## Hf-doped wurtzite AlN with Hf on 6.25% of cation sites and charge-compensating vacancies on 2.08% of cation sites, (0001) layer under equibiaxial strain of -3%, one Al$_{44}$Hf$_{3}$N$_{48}$ special quasi-random cell, domain-wall-free polarity inversion through the h-BN-like layered structure
HSE06 on r2SCAN+rVV10 geometries results
remark: not checked against measurements
ΔE$_{sw}$ (switching barrier): 575.3 meV per formula unit

## amorphous In-Ga-Zn oxide (In:Ga:Zn = 1:4:1), O atom (bonded to 1 In, 1 Ga and 1 Zn; 3.64 Å from the defect) at interstitial H (charge +1; as a hydroxyl; nearest metals Ga at 2.4 Å, Ga at 2.4 Å, Zn at 2.4 Å, Ga at 2.8 Å and Zn at 3.1 Å)
r²SCAN results
remark: such values missed their lab check; a learned potential made the glass; the sign means little, as η is near 1
¹⁷O C_Q: 5.46 MHz
electric field gradient asymmetry parameter: 0.90